Simulation summary

When the Cl_{O} defect (site 2 of 2) in hexagonal BaFeO3 (on 1 of 18 sublattice sites) is calculated with r2SCAN, the density of states within about 0.4 eV of the Fermi level is 0.211 states/eV per atom, the spin polarisation near the Fermi level is -91.16 %, the net spin moment of the cell is 19 μB and the largest spin moment on one atom is 3.778 μB.
We ran BLYP on the Mo_{Sc} defect (site 3 of 3) in Sc5O2 (P-1) (on 1 of 20 sublattice sites) and found that its density of states within about 0.4 eV of the Fermi level is 0.983 states/eV per atom.
We ran vdW-DF on the V_{Zr}× defect (13-fold site) in Sc3ZrO (Cm) (30-atom supercell) and found that its density of states within about 0.4 eV of the Fermi level is 1.116 states/eV per atom.
We ran r2SCAN+SOC on the V_{Ba}× defect in BaPd2SnSb (P4/nmm) (30-atom supercell) and found that its density of states within about 0.4 eV of the Fermi level is 0.528 states/eV per atom.
We ran rev-vdW-DF2 on the V_{Ca}× defect in Ca2RhPt3 (R-3m) (24-atom supercell) and found that its density of states within about 0.4 eV of the Fermi level is 0.521 states/eV per atom.
When Pb substituting for Ti in L12 TiAl3 (Pm-3m) (12.5% Pb) is calculated with PBEsol, the density of states within about 0.4 eV of the Fermi level is 0.572 states/eV per atom.
When MgMnAu2 (P4/mmm) is calculated with PBEsol, the density of states within about 0.4 eV of the Fermi level is 0.424 states/eV per atom, the spin polarisation near the Fermi level is -30.17 % and the largest spin moment on one atom is 3.934 μB.
We ran vdW-DF3-opt1 on Mg3Au2Zn4 (C2/m) and found that its density of states within about 0.4 eV of the Fermi level is 0.317 states/eV per atom.